First-principles data

r2SCAN+SOC run on cubic Laves phase Co2Y (space group Fd-3m), Sr substitutional on Y, 25% Sr finished: DOS within ~0.4 eV of E_F = 0.841 states/eV per atom, total spin moment per cell = 8.637 μ_B, maximum atom-resolved spin moment = 1.474 μ_B, magnitude of the largest atomic orbital magnetic moment = 0.085 μ_B
BEEF-vdW run on Pd13Te3 (space group Fd-3m), Cl substitutional on Te (site 2 of 2), 1 in 6 finished: DOS within ~0.4 eV of E_F = 0.636 states/eV per atom
DFT (PBEsol) run on Ta4NbC4 (space group I4/m) finished: DOS within ~0.4 eV of E_F = 0.357 states/eV per atom
r2SCAN+SOC run on Ge7Si4C (space group Cm), neutral H interstitial defect, 36-atom cell finished: DOS within ~0.4 eV of E_F = 0.098 states/eV per atom
hybrid DFT (HSE06) run on ordered HfGa0.5Al1.5 (space group R-3m), Zr substitutional on Hf, 1 in 8 finished: DOS within ~0.4 eV of E_F = 0.252 states/eV per atom
DFT (LDA) run on V4AuC3 (space group P63/mmc) finished: DOS within ~0.4 eV of E_F = 0.594 states/eV per atom
hybrid DFT (HSE06) run on Ag3Au2Mg4 (space group P-3m1), neutral vacancy on the Ag sublattice (14-fold site), 36-atom cell finished: DOS within ~0.4 eV of E_F = 0.247 states/eV per atom
TM run on PtCoO2 (space group R-3m), Se substituting for Co, 1 in 7 finished: DOS within ~0.4 eV of E_F = 0.445 states/eV per atom
DFT (PBEsol) run on InNb (space group I4/mmm), neutral vacancy on the Nb sublattice, 24-atom cell finished: DOS within ~0.4 eV of E_F = 0.627 states/eV per atom
hybrid DFT (HSE06) run on Mo14VHf (space group Cmmm) finished: DOS within ~0.4 eV of E_F = 0.428 states/eV per atom
DFT (PBEsol) run on AuCoIr10 (space group C2/m) finished: DOS within ~0.4 eV of E_F = 1.196 states/eV per atom, E_mix (ref. Ir5Au and Ir5Co, both Cmmm) = 23.28 meV atom⁻¹
TM run on WNbHf2C3 (space group P-1) finished: DOS within ~0.4 eV of E_F = 0.356 states/eV per atom
DFT (PBEsol) run on ScPt2Zn (space group I4/mmm), neutral Pt-on-Sc antisite, 32-atom cell finished: DOS within ~0.4 eV of E_F = 0.290 states/eV per atom
DFT (PBEsol) run on TiPd12Sn3 (space group P4/mmm), neutral Pd-on-Sn antisite (site 2 of 2), 32-atom cell finished: DOS within ~0.4 eV of E_F = 0.590 states/eV per atom
HISS run on Mg2La4HgSn (space group Pmmm) finished: DOS within ~0.4 eV of E_F = 0.680 states/eV per atom
DFT (r2SCAN) run on Ni5FeB6 (space group Amm2) finished: DOS within ~0.4 eV of E_F = 0.304 states/eV per atom, spin polarisation in the vicinity of the Fermi level = -4.85 %, maximum atom-resolved spin moment = 1.591 μ_B
DFT (r2SCAN) run on ordered Hf0.25Ti0.75Ge (space group Pmmm) finished: DOS within ~0.4 eV of E_F = 0.479 states/eV per atom
hybrid DFT (HSE06) run on AlB2 (space group P6/mmm), Cr substitutional on Al, 12.5% Cr finished: DOS within ~0.4 eV of E_F = 0.126 states/eV per atom, spin polarisation in the vicinity of the Fermi level = -7.44 %
DFT (r2SCAN) run on InZnCo2Ir2Hf2 (space group P-4m2) finished: DOS within ~0.4 eV of E_F = 0.358 states/eV per atom, spin polarisation in the vicinity of the Fermi level = 28.51 %, maximum atom-resolved spin moment = 1.127 μ_B
r2SCAN+rVV10 run on α-MoB2 finished: DOS within ~0.4 eV of E_F = 0.481 states/eV per atom
DFT (LDA) run on Co2Ru5 (space group R-3m), Ni substitutional on Ru (site 3 of 3), 20% Ni finished: DOS within ~0.4 eV of E_F = 1.339 states/eV per atom, spin polarisation in the vicinity of the Fermi level = -11.40 %, total spin moment per cell = 2.315 μ_B, maximum atom-resolved spin moment = 1.338 μ_B
DFT (PBEsol) run on Al2GaY8 (space group P-1), neutral Ga self-interstitial, 33-atom cell finished: DOS within ~0.4 eV of E_F = 1.008 states/eV per atom
DFT (PBEsol) run on Sr4SbP2 (space group I-42d), Ge substituting for Sb, 1 in 4 finished: DOS within ~0.4 eV of E_F = 0.704 states/eV per atom
HISS run on fluorite-type Sn2Pt, Ir substitutional on Pt, 1 in 8 (remark: doubtful) finished: DOS within ~0.4 eV of E_F = 0.222 states/eV per atom
r2SCAN-L run on Ba2SnBiO6 (space group Fm-3m), As substituting for Sn, 1 in 4 finished: DOS within ~0.4 eV of E_F = 0.074 states/eV per atom
HSE06+D3(BJ) run on TaHfSe3Te (space group P3m1), As substitutional on Te, 1 in 4 finished: DOS within ~0.4 eV of E_F = 0.290 states/eV per atom
mBEEF run on CuMg7Si4 (space group Cm), middle pair finished: DOS within ~0.4 eV of E_F = 0.260 states/eV per atom
HISS run on Nb2Cr3Co (space group R-3m) finished: DOS within ~0.4 eV of E_F = 0.607 states/eV per atom
DFT (PBEsol) run on Co3VSi5 (space group I-4m2), neutral antisite vanadium on the Co sublattice (next to 8 Si), 36-atom cell finished: DOS within ~0.4 eV of E_F = 0.425 states/eV per atom
DFT (LDA) run on SnSb3 (space group Pmm2) finished: DOS within ~0.4 eV of E_F = 0.446 states/eV per atom
r2SCAN+rVV10 run on AgMgCa4 (space group P4/mmm), Au substitutional on Ag, 1 in 4 finished: DOS within ~0.4 eV of E_F = 0.835 states/eV per atom
r2SCAN+rVV10 run on NiPt2Y3 (space group P21/m), neutral antisite Pt on the Ni sublattice, 24-atom cell finished: DOS within ~0.4 eV of E_F = 0.600 states/eV per atom